- O vacancy with added S near the interface of nitrided SiO2 on the polar faces of 4H-SiC, depth 0.9 Å in the nitrided amorphous SiO₂ from interface 1 with the Si-face (0001) 4H-SiC: HISS (remark: one site in one model; shallow levels aren't counted) lowest-energy charge state throughout the 4H-SiC gap 0.00 e